Computed values

| Crystal | Space group | Functional | Exfoliation energy [meV/Å^2] | E_exf per atom [meV/atom] | Monolayer E_vac − E_VBM [eV] |
|---|---|---|---|---|---|
| Bi1 Br6 Sb1 | C2 | r2SCAN+rVV10 | 11.1 | 60 | 6.96 |